Simulation summary

crystal  symmetry  case  functional  remark  result  expt.
PbSe  Cmcm  under 3 GPa pressure  HSE06@PBE  doubtful: the k-points may have missed a band edge, or a crossing of bands  theoretical smallest direct gap 1.070 eV  PbSe (rocksalt, Fm-3m) at ambient pressure: smallest direct gap 0.29 eV (300 K)
ordered ZnS0.5Se0.5  R-3m  at the lattice parameters of Sn2SSe  r2SCAN meta-GGA  doubtful  density of states within about 0.2 eV of the Fermi level 0.210 states/eV per atom  -
ScIn2Ga3N6  P31m  -  MACE-MPA-0 (machine-learned potential)  -  elastic constant C44 42.52 GPa; Poisson's ratio (Hill average) 0.293; longitudinal speed of sound in a polycrystal 5.645 km/s; transverse speed of sound in a polycrystal 3.053 km/s; elastic Debye temperature 425.4 K  -
ordered Ge0.5Sn0.5O2  P-4m2  -  DFT (PBE)  -  volume 11.1 Å³/atom  -
Ge2Ga2Te5  P-3m1  +3% (0001) biaxial strain, out-of-plane dimension fixed  rev-vdW-DF2  doubtful  energy relative to the unstrained cell 13.93 meV/atom  -
PbSnSeTe  R3m  -2.4% [0001] uniaxial strain  rev-vdW-DF2  -  energy relative to the unstrained cell 2.346 meV/atom; uniaxial stress, positive in tension -0.995 GPa  -
KEuHfCrO6  F-43m  -  DFT (PBEsol)  -  formation energy -2.65 eV/atom  -
PtNi3Si4  Pm  +1.2% [001] uniaxial strain  PET-OMAD-S (machine-learned potential)  -  energy relative to the unstrained cell 0.761 meV/atom; uniaxial stress, positive in tension 1.625 GPa  -